Calculated properties

At the PBEsol level, Pb3Si3N8 (R3, no. 146) shows an atomic volume of 13 Å3/atom.
At the SevenNet-l3i5 (machine-learned potential) level, Cs2SnBr3I3 (R3m, no. 160) shows a formation energy of -1.2 eV per atom.
At the r2SCAN level, InGa3Al2Sb6 (P3m1, no. 156) shows an atomic volume of 30 Å3/atom.
According to r2SCAN+D3(BJ), TeSe3 (P4/mmm, no. 123) (+1.6% axial strain in the [001] direction) (remark: doubtful) has a ⟨v_F⟩ of 12.33 10⁵ m/s and an E(ε) − E(0) of 1.193 meV/atom.
According to PBE+D3, zinc-blende cadmium sulfide (F-43m, no. 216) ([001], [110] shear strain component = +3%) has an E(ε) − E(0) of 1.789 meV/atom and a shear stress τ of 0.746 GPa.
According to PET-OMAD-S (machine-learned potential), ordered Hf0.8Zr0.2C (R-3m, no. 166) has a lowest zone-center optical phonon frequency (negative if imaginary) of 80.57 cm^-1.
According to PBE+D3(BJ), HfVSe4 (P-3m1, no. 164) ((0001) in-plane biaxial strain of -2%) has a cell parameter a of 3.486 angstrom, a c-axis length of 23.84 angstrom, a crystal density of 7.218 g/cc, an average nearest-neighbor distance of 2.567 angstrom, a shortest center-to-vertex distance in the Hf coordination polyhedron of 2.626 angstrom and a distance from Hf to its farthest first-shell neighbor of 2.628 angstrom.
According to PW91, GeScInTe4 (F222, no. 22) (remark: doubtful) has a density of states N(E) averaged over approximately E_F ± 0.4 eV of 0.421 states/eV per atom.
At the MACE-MPA-0 (machine-learned potential) level, MnCoGeSi (P2_1, no. 4) shows a lowest zone-center optical phonon frequency (negative if imaginary) of 128.8 cm^-1.
At the PBEsol level, ordered Cs0.5Rb0.5PbCl3 (P4/mmm, no. 123) shows an atomic volume of 35 Å3/atom.
According to GFN1-xTB (tight binding), α-tungsten ((001) in-plane biaxial strain of -4.5%) has an E(ε) − E(0) of 92.13 meV/atom and a mean biaxial stress (tension positive) of -18.21 GPa.
At the LDA level, ordered Mg0.5Zn0.5O (P-4m2, no. 115) shows an atomic volume of 12 Å3/atom.
At the PBEsol level, Y2TaNbO8 (C2) (-2.4% biaxial strain in the (010) plane) shows a cell parameter a of 6.792 angstrom, a unit-cell edge length b of 11.12 angstrom, a c-axis length of 4.926 angstrom, a crystal density of 6.835 g/cc, an average nearest-neighbor distance of 1.944 angstrom and a shortest center-to-vertex distance in the Y coordination polyhedron of 2.234 angstrom.
At the PBE level, Au2Cu2In3Sn (Pmm2, no. 25) shows an atomic volume of 20 Å3/atom.
At the SevenNet-0 (machine-learned potential) level, LiPdCu (Imma, no. 74) shows an arithmetic mean of the Voigt and Reuss shear moduli of 30.36 GPa, a Young's modulus (Voigt–Reuss–Hill average) of 82.77 GPa, a Poisson's ratio (Hill) of 0.363, an isotropic aggregate V_P of 4.726 km s⁻¹, a transverse sound velocity v_t of the polycrystalline aggregate of 2.190 km s⁻¹ and a Debye temperature from elastic wave velocities of 294.7 K.
According to LDA, ordered PdGe0.5Si0.5 (Pmma, no. 51) has a density of states N(E) averaged over approximately E_F ± 0.2 eV of 0.249 states/eV per atom.
At the PBEsol level, ordered Rb0.5K0.5AsF6 (P-1, no. 2) ((001) in-plane biaxial strain of -0.8%) shows a cell parameter a of 4.960 angstrom, a unit-cell edge length b of 4.963 angstrom, a c-axis length of 10.05 angstrom, a crystal density of 3.478 g/cc, an average nearest-neighbor distance of 1.900 angstrom and a shortest center-to-vertex distance in the As coordination polyhedron of 1.750 angstrom.
According to r2SCAN, β-Sn3N4 (P63/m) (-2% biaxial strain in the (0001) plane) has an atomic volume of 16 Å3/atom.
According to HSE06@PBE, ordered Hf0.5Zr0.5S2 (P-3m1, no. 164) (uniaxial strain ∥ [1-100]: -2.4%, transverse dimensions constant) has a computed band-gap energy of 1.5 eV.
According to PW91, L12 Ni3Fe (Pm-3m) has a Debye temperature from elastic wave velocities of 491.1 K. When Ni3Fe (phase not stated) is measured, the Debye temperature is 400 K (calorimetric, approximate value, specific heat).
According to PBEsol, Ni2NBr (P3m1, no. 156) (under 20 GPa) has an atomic volume of 12 Å3/atom.
According to MACE-MPA-0 (machine-learned potential), CsAlOS (Pmm2, no. 25) (remark: without LO-TO splitting) has a highest Γ-point phonon frequency of 503 cm^-1.
According to BLYP, KNbO3 (Amm2) (started as Amm2) (remark: doubtful: it includes the strain energy of another functional's geometry) has a relative energy vs. the P4mm polymorph of -2.04 meV/atom.
At the SevenNet-l3i5+D3(BJ) (machine-learned potential) level, LuScTaNbO8 (P2) (+3% biaxial strain in the (010) plane) shows an E(ε) − E(0) of 19.93 meV/atom and a mean biaxial stress (tension positive) of 8.666 GPa.